Simulation summary

We ran r²SCAN+rVV10 on YInSe3 (space group R3m, #160) and found that its calculated least direct gap is 1.07 eV.

We ran HSEsol on CsErTe2 (space group P63/mmc, #194) (remark: 4f levels left out) and found that its calculated least direct gap is 2.67 eV and its calculated band gap with spin-orbit coupling is 1.56 eV.